Simulation summary

| Formula | Space group | System | Functional | Remark | Result |
|---|---|---|---|---|---|
| molybdenum | Im3̄m | Cu_Mo-O_i pair, 108-site supercell, pair distance 2.66 Å, no shared host neighbors, O coordinated to 5 Mo | RPBE on rescaled r²SCAN geometries | not checked against measurements; the interaction reaches far, so further shells and periodic images may matter | binding energy (positive if they attract) 0.510 eV |
| copper | Fm3̄m | Mn-Ti complex formed by replacing two Cu atoms with one Mn and one Ti, 108-site supercell, pair separation 3.56 Å, lattice-site separation 3.57 Å, 4 common host neighbors | RPBE on rescaled r²SCAN geometries | the same calculation in r2SCAN missed its lab check on indium's pairs in Cu and Ag | binding energy (positive if they attract) 0.044 eV |
| Ru | P6_3/mmc | defect pair of interstitial nitrogen and off-center fluorine substituting for ruthenium, 96-site supercell, pair separation 4.24 Å, 1 common host neighbor, F coordinated by 5 Ru and N by 5 Ru | RPBE on rescaled r²SCAN geometries | not checked against measurements; may include binding to the vacancy beside F; the interaction reaches far, so further shells and periodic images may matter | binding energy (positive if they attract) 0.279 eV |
| lone niobium atom on a free-standing one-layer 1H-MoSe₂ membrane with one missing Se atom in the top face | - | - | r²SCAN+rVV10 | this method missed its lab check | binding energy (at its deepest site, against the free atom, positive if bound) 5.56 eV; energy relative to bulk Nb (at its deepest site) 1.20 eV; energy relative to an adatom on the pristine sheet (at its deepest site) -3.37 eV |
| ruthenium monoaluminide | Pm3̄m | N_i–N_i defect pair, CsCl structure type, 108-site supercell model, r = 3.02 Å, 2 common host neighbors, both N atoms next to 2 Al and 4 Ru | RPBE on rescaled r²SCAN geometries | not checked against measurements | binding energy (positive if they attract) -0.193 eV |
| nickel monosilicide | Pnma | C_Ni–H_i pair (with C off-center), MnP prototype, 96-site supercell, pair distance 2.71 Å, 1 common host neighbour, C coordinated by 4 Si and 1 Ni, H by 3 Ni and 2 Si | RPBE on rescaled r²SCAN geometries | not checked against measurements; may include binding to the vacancy beside C; the interaction reaches far, so further shells and periodic images may matter | binding energy (positive if they attract) 0.063 eV |
| aluminium | Fm3̄m | Co_Al-N_i pair, 108-site supercell, pair distance 1.96 Å, no shared host neighbors, N coordinated to 3 Al | r2SCAN meta-GGA | not checked against measurements | binding energy (positive if they attract) -0.517 eV |
| single Ti atom on freestanding monolayer 1H-MoTe₂ with an O_Te substitutional defect in the upper face | - | - | HSE06+rVV10 on r²SCAN+rVV10 geometries | the same calculation in r2SCAN+rVV10 missed its lab check; at its deepest site the atom has taken the place of one Mo, which it pushed off | binding energy (at its deepest site, against the free atom, positive if bound) 5.49 eV; energy relative to an adatom on the pristine sheet (at its deepest site) -3.66 eV |
| copper dialuminide | I4/mcm | W_Al-O_i pair, θ-phase, 96 lattice sites per supercell, pair distance 2.22 Å, sharing no host neighbours, O sitting next to 3 Al atoms | PBEsol on rescaled r²SCAN geometries | not checked against measurements; the interaction reaches far, so further shells and periodic images may matter | binding energy (positive if they attract) -0.675 eV |
| lone rhenium adatom on suspended monolayer 1H-MoSe₂ with one Mo and three of its coordinating Se atoms missing, cut from the upper surface | - | - | r²SCAN+rVV10 | this method missed its lab check | binding energy (at its deepest site, against the free atom, positive if bound) 7.58 eV; energy relative to bulk Re (at its deepest site) 0.38 eV; energy relative to an adatom on the pristine sheet (at its deepest site) -6.26 eV |
| one Cd atom on free-standing monolayer 1H-TaS2 with O in place of one S of the upper face | - | - | r²SCAN+rVV10 on rev-vdW-DF2 geometries | this method missed its lab check; noisy, as this method makes the sheet falsely magnetic | binding energy (at its deepest site, against the free atom, positive if bound) 0.73 eV; energy relative to the free atom (at the transition state for passing through) 3.25 eV; energy relative to an adatom on the pristine sheet (at its deepest site) -0.11 eV; energy relative to an adatom on the pristine sheet (at the transition state for passing through) 3.87 eV |
| elemental rhodium | Fm3̄m | Ti–Ti solute pair (both atoms on Rh lattice sites), 108-site supercell, pair separation 3.78 Å, lattice-site separation 3.81 Å, 4 common host neighbors | r2SCAN meta-GGA | this method missed its lab check on indium's pairs in Cu and Ag; the interaction reaches far, so further shells and periodic images may matter | binding energy (positive if they attract) -0.071 eV |